## substitutional Ti at the Si site near the interface between SiO2 and the polar faces of 4H-SiC, 1.3 Å into the amorphous SiO2 from interface 2, the C face, (000-1), of 4H-SiC against SiO2, at a site bonded to 1 C + 3 O
TASK results
remark: one site in one model; shallow levels aren't counted
charge state stable throughout the bandgap of 4H-SiC: 0.00 e